Calculated properties

* the aqueous cleavage of the Si-O bond of SiF3-OSi(OH)3 (a cluster model of SiO2) by OH⁻, 6 further explicit waters, etchant at 1 mol/L, associative path: r2SCAN-D4/SMD//B3LYP-D4 (remark: this method missed its lab check; the change with temperature is unreliable) common logarithm of the transition-state theory (TST) rate per bond per second in 1 molar etchant at 80 °C 5.4
* clean nickel (111) surface, ordered monolayer of the amine C12H27N (R-NH2 → RNH2*, R = dodecyl), molecules packed at 5.5 per nm², 2 to a cell: rev-vdW-DF2 (remark: not checked against measurements; uncertain by about 0.2 μB) change in spin moment of the ferromagnetic slab upon adsorption -0.2 μB per molecule
* hydroxylated m-HfO2(001) at a bridging OH coverage of 7.6 nm⁻², intact adsorbed RuO4, adsorbate coverage of 0.95 per nm²: r2SCAN on r2SCAN+rVV10 geometries vacuum-level shift upon adsorption (vs. the adsorbate-free surface) -0.06 eV
* bare Re(0001), reaction WF6 → WF5* + F* (dissociative adsorption), 1.05 nm² cell: rev-vdW-DF2//r2SCAN+rVV10 (remark: not checked against measurements) reaction energy from separated reactants to product -1.06 eV, energy of the product at the best site found, relative to the separated reactants -1.17 eV
* the reaction Pt(CH2CHCH2)2(g) + H2O2(g) → Pt(s) + 2 CH2CCH2(g) + 2 H2O(g): r2SCAN+rVV10//rev-vdW-DF2 (remark: this method missed its lab check, putting depositions too far uphill) reaction energy without zero-point or thermal corrections -1.60 eV, reaction free energy at 200 °C with each gas at 1 bar -3.34 eV, reaction free energy at 300 °C with each gas at 1 bar -3.67 eV, reaction free energy at 400 °C with each gas at 1 bar -3.99 eV
* zincblende SiGe, Au atom occupying a Si lattice site, ordered alloy, ground-state structure in each charge state: r2SCAN (remark: the spin is unsure; not checked against measurements) acceptor ionization energy (1−/0) 0.35 eV, pressure coefficient of the (0/-1) transition level relative to the valence band maximum 0 meV/GPa, ∂(E_CBM − ε(0/-1))/∂P -17 meV/GPa
* 4H-SiC (P63mc) with Te on 0.781% of the C sites (3.8×10²⁰ cm⁻³), periodic array of neutral dopants, site beside 4 Si (hexagonal), at the undoped r2SCAN lattice, site symmetry m, no spin-orbit coupling: TASK on r2SCAN geometries (remark: not checked against measurements; another form is close in energy, and other methods may prefer it) calculated second in-gap impurity band from the bottom, centroid E − E_VBM 2.26 eV, calculated bottom of the second-lowest impurity band in the gap above the valence band edge 2.01 eV, calculated top of the second-lowest impurity band in the gap above the valence band edge 2.39 eV, filled fraction of the second-lowest in-gap dopant band 100 %, share on Te of the second-lowest impurity band in the gap 5 %, share of the second-lowest impurity band in the gap residing on Te's neighboring atoms 24 %
* the aqueous cleavage of the Si-C bond of Si(OH)2F-CH2SiH3 (a cluster model of SiC or SiCO) by HF with H3O⁺, 3 further explicit waters, etchant at 1 mol/L, its parts already together, associative path: PBE0-D3(BJ)/SMD//B3LYP-D4 (remark: this method missed its lab check) Gibbs free energy of activation ΔG‡ at 25 °C for the greatest climb from the reactants or any previously reached minimum 152.1 kJ/mol, log10 of the pseudo-first-order Eyring rate constant per bond in s⁻¹ at 25 °C and 1 mol/L preassociated etchant -13.9
* ZnO in the zinc blende structure with Se on 8.33% of anion sites, unstrained Zn48O44Se4 supercell: r2SCAN+rVV10 (remark: not checked against measurements) energy difference from the wurtzite phase, E − E_wurtzite 20.5 meV per formula unit
* gas-phase dissociative ionization e⁻ + AsMe2(OSiMe3) → AsMe2⁺ + OSiMe3 + 2 e⁻: B2GP-PLYP-D3(BJ)//ωB97X-D3(BJ) (remark: not checked against measurements) minimum energy thermochemically required for the reaction at 0 K 11.66 eV
* the reaction HCl* → Cl* + H* on Si-terminated tetragonal WSi2(112) precovered with 12.1 F per nm², 1.24 nm² cell: RPBE//rev-vdW-DF2 (remark: the surface itself rearranges; the layer has a lower arrangement that the search missed; the layer rearranges into a higher form than its reference, and a lower one may exist; the search may have missed a lower arrangement of the layer; may include a further rebuilding of the surface; the saddle is mainly another motion than the bond's breaking) Ea from the adsorbed reactant 1.23 eV
* TiSi (Pnma, orthorhombic), vacancy-assisted Be migration, on the Si site, paired with a V_Si, axes b < c < a, rich limits from the pure elements or spontaneous vacancy formation, competing phases ignored: RPBE on r2SCAN geometries (remark: the same calculation in r2SCAN missed its lab check; diffusion in real samples may be far faster) diffusion activation energy at the equilibrium vacancy concentration under Ti-rich conditions 3.71 eV, diffusion activation energy at the equilibrium vacancy concentration under Si-rich conditions 5.19 eV